Compound & Symmetry & Case & Theory & Remark & Result \\
\hline
wurtzite AlN & P63mc & Zn on Al's site next to a vacancy of N, charge +1, spin 1/2, about Cs symmetry & DFT-HSE06 & - & total spin population on the Al atoms 0.59 electrons; total spin population on the N atoms 0.28 electrons; total spin population on the Zn atoms 0.12 electrons \\
sapphire (Al2O3) & - & (Hf_Al–N_O) defect complex, q = +1, S = 1/2, approximately C1 symmetry & DFT-HSE06 & - & total spin population on the Al atoms 0.01 electrons; total spin population on the Hf atoms 0.01 electrons; total spin population on the N atoms 0.82 electrons; total spin population on the O atoms 0.16 electrons \\
hexagonal La2O3 & P-3m1 & Al on La's site next to a vacancy of O, charge -2, spin 1, on the O site with 4 La at a mean 2.39 Å, about C1 symmetry & DFT-HSE06 & the ground state is unsure; probably depends on the cell's size & total spin population on the Al atoms 0.01 electrons; total spin population on the La atoms 1.14 electrons; total spin population on the O atoms 0.85 electrons \\
m-ZrO2 & - & (Al_Zr–Ga_Zr) defect complex, q = -1, S = 1/2, approximately C1 symmetry & DFT-HSE06 & this charge is never the stable one & total spin population on the Al atoms -0.01 electrons; total spin population on the Ga atoms 0.00 electrons; total spin population on the O atoms 1.02 electrons; total spin population on the Zr atoms -0.01 electrons \\
monoclinic HfO2 & P2_1/c & (Al_Hf–W_Hf) defect complex, -1 charge state, S = 1, near-C1 symmetry & PBEsol on HSE06 geometries & - & total spin population on the Al atoms 0.01 electrons; total spin population on the Hf atoms 0.11 electrons; total spin population on the O atoms 0.50 electrons; total spin population on the W atoms 1.38 electrons \\